Calculated properties

bare Ge(100) slab with p(2×2) dimer buckling, surface Ge atom (bonded to 3 Ge, and to Ga of the adsorbate; 0.3 Å below the adsorbate-free surface's top heavy atom) beside reacted GaMe3 (split into C2H6Ga (on Ge) and CH3 (on Ge)), θ = 0.78 nm⁻² by r2SCAN+rVV10 (remark: other products may be lower) → shortest bond length Ge-Ge 2.46 Å, longest bond length Ge-Ge 2.51 Å, bond length Ge-Ga (to the adsorbate) 2.41 Å